- AgPd$_{5}$Fe$_{4}$ (P4/mmm): DFT (r2SCAN) principal component of the electric field gradient at the silver site -0.74 ×10²¹ V/m², EFG asymmetry (Ag) 0.00
- Al$_{2}$Ga$_{9}$Sr$_{3}$ (Immm): DFT (r2SCAN) Bader partial charge averaged over Sr sites 1.30 e, Bader partial charge averaged over Ga sites -0.53 e, Bader partial charge averaged over Al sites 0.46 e
- NaRb$_{2}$Cs$_{3}$As$_{2}$ (P3m1): r2SCAN+rVV10 avg. Bader vol. (Cs) 43.3 Å3, avg. Bader vol. (Rb) 34.1 Å3, avg. Bader vol. (Na) 15.9 Å3, avg. Bader vol. (As) 61.5 Å3
- Ba2CuGa (R3m): r2SCAN+rVV10 calculated E$_{g}$ 0.00 eV
- ZnNi$_{2}$Ca$_{2}$ (C2/c): DFT (r2SCAN) formation energy from the elements -0.19 eV/atom
- K3TlLa2O6 (C2/m): r2SCAN shifted to the HSE06 gap direct absorption onset at α = 1 μm⁻¹ 3.62 eV, calculated offset of the absorption onset above the band gap 0.39 eV, direct absorption onset at α = 10 μm⁻¹ 3.87 eV, absorption coefficient at 589 nm from direct transitions 0.00 per μm, theoretical maximum power conversion efficiency of a 0.5 μm thick solar cell from direct absorption 0.8 %
- KBrF$_{4}$ (I4/mcm): r2SCAN shifted to the HSE06 gap long-wavelength refractive index 1.60, high-frequency dielectric constant ε$_{∞}$ 2.57, n(589 nm) 1.63, birefringence in the long-wavelength limit 0.164, double refraction for 589 nm light 0.176, Abbe's number 35
- FeMn$_{2}$B$_{2}$ (P4/mbm): DFT (r2SCAN) closest B–B contact distance 1.81 angstrom, nearest-neighbour bond length d(Fe–B) 2.20 angstrom, nearest-neighbour bond length d(Mn–B) 2.20 angstrom